Computed values

baddeleyite-type hafnia, Ba_Hf-Nb_Hf complex, charge -2, spin 1/2, about C1 symmetry, nucleus: O with 1 Hf at 1.99 Å, 1 Nb at 1.99 Å and 1 Ba at 2.55 Å, 1.99 Å from the atom with the most spin by r2SCAN on HSE06 geometries → N↑ − N↓ in the atom's Voronoi cell 0.044 electrons